Simulation summary

At the ωB97M-V/C-PCM//B3LYP-D4 level, the aqueous cleavage of the Ge-O bond of Ge(OH)F2-OGe(OH)3 (a cluster model of GeO2) by HF2⁻ (3 further explicit waters, etchant at 1 mol/L, an alternative to the lowest path found, associative path) (remark: this method missed its lab check) shows a ΔG‡(25 °C, largest rise from reactants or any earlier minimum) of 36.9 kJ mol⁻¹.
According to LC-ωPBE-D3(BJ)/SMD//B3LYP-D4, the attack of water that breaks the Si–Si bond of the SiGe cluster model SiF3-Si(SiH3)2GeH3 in the aqueous phase (associative reaction in pure water with 3 more waters included explicitly, alternative to the lowest route found) (remark: this method missed its lab check) has a ΔG‡(25 °C, largest rise from reactants or any earlier minimum) of 88.7 kJ mol⁻¹.
At the PBE0-D3(BJ)/SMD//B3LYP-D4 level, the oxidation of SiH-H at its Si-H bond, on an edge of an H-capped ten-atom cage cluster of silicon mimicking the (100) face, by H2O2 with HCl in aqueous solution (microsolvated by 3 additional waters, 1 M etchant with its components preassociated, oxidation in a single step) (remark: this method missed its lab check) shows a ΔG‡(25 °C, largest rise from reactants or any earlier minimum) of 115.3 kJ mol⁻¹ and a log10 of the per-bond transition state theory rate in s⁻¹ at 25 °C with 1 M preformed etchant complex of -7.4.
At the PBE0-D3(BJ)/SMD//B3LYP-D4 level, the reaction of H3PO4 with Sn(OH)2F–OSn(OH)3 (model compound for SnO2) that cleaves the Sn–O linkage in aqueous solution (plus 3 explicit H2O, etchant conc. 1 M, route beginning with attachment of the incoming group to the metal) (remark: this method missed its lab check; rough, as its top isn't a saddle; the metal has fewer neighbors than in many solids, so may react far more easily than its film; the metal may hold too few waters; ωB97M-V's barriers on metals are below measured ones; forms with a further bridge, which can be much lower, were left out) shows a ΔG‡(25 °C, largest rise from reactants or any earlier minimum) of 54.2 kJ mol⁻¹ and a lg(k/s⁻¹) per bond from Eyring theory at 25 °C and c(etchant) = 1 mol/L of 3.3.
At the ωB97M-V/SMD//B3LYP-D4 level, hydrolytic cleavage of the silicon–oxygen bond of the SiO2 model compound Si(OSiH3)F2-OSiH3 by H3O⁺ in aqueous acid (associative attack at 1 molar etchant, with 4 more water molecules included explicitly) (remark: this method missed its lab check; probably too high, as the hydronium must stay beside the bond) shows a ΔG‡(25 °C, largest rise from reactants or any earlier minimum) of 65.1 kJ mol⁻¹, a lg(k/s⁻¹) per bond from Eyring theory at 25 °C and c(etchant) = 1 mol/L of 1.4 and a log_10 of the per-bond second-order Eyring rate constant (M⁻¹ s⁻¹) at 25 °C in the dilute limit of 1.4.
According to ωB97M-V/SMD//B3LYP-D4, the aqueous cleavage of the Ge-Si bond of Ge(SiH3)3-SiH3 (a cluster model of SiGe) by water (helped by NH3) (3 further explicit waters, etchant at 1 mol/L, an alternative to the lowest path found, direct path with no adduct) (remark: this method missed its lab check; ωB97M-V's barriers for Ge and SiGe are far above those from measured etch rates) has a ΔG‡(25 °C, largest rise from reactants or any earlier minimum) of 187.8 kJ mol⁻¹.
According to ωB97M-V/SMD//B3LYP-D4, the reaction of H3PO4 with SiF3–OSi(OH)3 (model compound for SiO2) that cleaves the Si–O linkage in aqueous solution (1 M etchant, no further explicit water, associative path) (remark: this method missed its lab check) has a ΔG‡(25 °C, largest rise from reactants or any earlier minimum) of 56.2 kJ mol⁻¹, a lg(k/s⁻¹) per bond from Eyring theory at 25 °C and c(etchant) = 1 mol/L of 3.0 and a log_10 of the per-bond second-order Eyring rate constant (M⁻¹ s⁻¹) at 25 °C in the dilute limit of 3.0.
According to LC-ωPBE-D3(BJ)/SMD//B3LYP-D4, the Si–N bond-breaking reaction of Si(OH)F2-NHSiH3 (a cluster representing silicon nitride) with F⁻ and NH4⁺ in water (3 more waters included explicitly, 1 mol dm⁻³ etchant with its components already associated, proceeds associatively) (remark: this method missed its lab check; ωB97M-V's Si-N barriers are far below those from measured etch rates) has a ΔG‡(25 °C, largest rise from reactants or any earlier minimum) of 43.6 kJ mol⁻¹ and a log10 of the per-bond transition state theory rate in s⁻¹ at 25 °C with 1 M preformed etchant complex of 5.1.
According to LC-ωPBE-D3(BJ)/SMD//B3LYP-D4, the aqueous cleavage of the Si-O bond of Si(C(CH3)3)(OH)2-OSiH3 (a cluster model of a low-k film or a silane's monolayer) by acid hydrolysis with H3O⁺ (associative attack at 1 molar etchant, with 3 more water molecules included explicitly) (remark: this method missed its lab check; probably too high, as the hydronium must stay beside the bond) has a ΔG‡(25 °C, largest rise from reactants or any earlier minimum) of 105.9 kJ mol⁻¹ and a lg(k/s⁻¹) per bond from Eyring theory at 25 °C and c(etchant) = 1 mol/L of -5.8.
According to r²SCAN-D4/SMD//B3LYP-D4, the reaction of HF with SiF3–NHCH3 (model compound for SiCN) that cleaves the Si–N linkage in aqueous solution (associative attack at 1 molar etchant, with 3 more water molecules included explicitly) (remark: this method missed its lab check; ωB97M-V's Si-N barriers are far below those from measured etch rates) has a ΔG‡(25 °C, largest rise from reactants or any earlier minimum) of 72.1 kJ mol⁻¹ and a lg(k/s⁻¹) per bond from Eyring theory at 25 °C and c(etchant) = 1 mol/L of 0.2.
At the LC-ωPBE-D3(BJ)/SMD//B3LYP-D4 level, the aqueous reaction in which HF breaks the Ge-Ge bond of the Ge model cluster Ge(GeH3)(OH)2-GeH3 (no added explicit waters, c(etchant) = 1 mol dm⁻³, adduct-free direct pathway) (remark: this method missed its lab check; ωB97M-V's barriers for Ge and SiGe are far above those from measured etch rates) shows a ΔG‡(25 °C, largest rise from reactants or any earlier minimum) of 183.9 kJ mol⁻¹ and a lg(k/s⁻¹) per bond from Eyring theory at 25 °C and c(etchant) = 1 mol/L of -19.4.
At the ωB97M-V/SMD//B3LYP-D4 level, OH⁻-mediated Ti–O bond scission in the TiO2 model cluster Ti(OH)3-OTi(OH)3 in water (explicit solvation by 2 extra waters, 1 molar etchant, hydrolytic mechanism) (remark: this method missed its lab check; the metal has fewer neighbors than in many solids, so may react far more easily than its film; the metal may hold too few waters; ωB97M-V's barriers on metals are below measured ones; forms with a further bridge, which can be much lower, were left out) shows a ΔG‡(25 °C, largest rise from reactants or any earlier minimum) of 37.1 kJ mol⁻¹ and a lg(k/s⁻¹) per bond from Eyring theory at 25 °C and c(etchant) = 1 mol/L of 6.3.